DFT results

yellow thallium monoiodide, two-dimensional crystal, 2 layers | GLLB-SC | calculated Eg 3.93 eV [measured: bulk TlI (Cmcm): band gap = 2.8 eV]
hexagonal TiMo3N4 (P-6m2) | HSEsol | calculated Eg 0.00 eV
WVS3Te (Pmn21), sheet, 1 layer | PBE+D3(BJ) | calculated Eg 0.00 eV
trigonal tin(IV) oxide (P3121) | PBE | calculated Eg 1.90 eV [measured: SnO2 (P42/mnm): band gap = 3.47 eV (298 K)]
Bi4Sb2Te3S6, two-dimensional crystal | HSE06@PBE | calculated Eg 1.16 eV
orthorhombic BiSbS2Br2 (Pmn21) | PBE+D3(BJ) | calculated Eg 1.70 eV
RbBa2PCl2 (P-6m2) | r2SCAN | calculated Eg 1.58 eV
(010)-oriented monoclinic RbInBr4 surface (P21/c), 7.2 Å film | HSE06@PBE | calculated Eg 3.81 eV